Computed values

With r2SCAN+U, we obtain for K₂Co(NO₂)₂Cl₂ (space group P-1, no. 2) a theoretical Eg of 2.18 eV. Calculations on Ce₂NI₃ (space group C2/m, no. 12) with hybrid DFT (HSE06) yield a theoretical Eg of 1.57 eV. Calculations on apatite-type Ba₅Mn₃O₁₂F with hybrid DFT (HSE06) yield a theoretical Eg of 3.63 eV. Calculations on RbPdTeO6 (space group P312) with DFT (r2SCAN) yield a theoretical Eg of 0.00 eV. Calculations on KTiI3 (space group P1) with r2SCAN+U+rVV10 yield a theoretical Eg of 1.75 eV. Calculations on Fe3CrSn2(PO4)6 (space group R3) with hybrid DFT (HSE06) yield a theoretical Eg of 1.66 eV. With DFT (r2SCAN), we obtain for BaCuAs₂ (space group Cmcm, no. 63) a theoretical Eg of 0.00 eV. With hybrid DFT (HSE06), we obtain for Ta3V(PO4)6 (space group P1) a theoretical Eg of 3.40 eV. Calculations on NaHgF₄ (space group C2/m, no. 12) with hybrid DFT (HSE06) yield a theoretical Eg of 2.14 eV. Calculations on C₈H₄B₂S₆ (space group P2₁/c, no. 14) with hybrid DFT (HSE06) yield a theoretical Eg of 3.04 eV. With hybrid DFT (HSE06), we obtain for C15H13FO2 (space group P-1) a theoretical Eg of 4.20 eV. Calculations on Bi3NbO7 (space group C2221) with GW (G0W0@r2SCAN) yield a theoretical Eg of 3.21 eV. With DFT (r2SCAN), we obtain for MgHfZn₁₁ (space group C2/m, no. 12) a theoretical Eg of 0.00 eV. With hybrid DFT (HSE06), we obtain for ZnIn₂Te₂Se₂ (space group P1, no. 1) a theoretical Eg of 1.62 eV. Calculations on C13H18ClNO2S (space group P-1) with hybrid DFT (HSE06) yield a theoretical Eg of 5.15 eV. With hybrid DFT (HSE06), we obtain for C₄H₅ErN₂O₇S (space group P2₁/c, no. 14) (remark: 4f levels left out) a theoretical Eg of 4.80 eV. Calculations on ZrTe (space group P-6m2, no. 187) with hybrid DFT (HSE06) yield a theoretical Eg of 0.00 eV. Calculations on C₁₂H₁₂Cl₂N₂O₃ (space group P-1, no. 2) with r2SCAN+rVV10 yield a theoretical Eg of 2.30 eV. With r2SCAN+U+rVV10, we obtain for TlCuPuBr₆ (space group C2/c, no. 15) a theoretical Eg of 0.13 eV. With hybrid DFT (HSE06), we obtain for Ra₃Zr₂S₇ (space group I4/mmm, no. 139) a theoretical Eg of 1.37 eV. Calculations on C₁₇H₁₄NOP (space group P-1, no. 2) with hybrid DFT (HSE06) yield a theoretical Eg of 3.64 eV. With r2SCAN+U, we obtain for Ba₂Ac₂Fe₄O₁₁ (space group Cmmm, no. 65) a theoretical Eg of 2.27 eV. Calculations on CaEu2NbO6 (space group P21/c) with hybrid DFT (HSE06) yield a theoretical Eg of 0.00 eV. With hybrid DFT (HSE06), we obtain for CaTe₂O₅ (space group P2₁/c, no. 14) a theoretical Eg of 4.72 eV.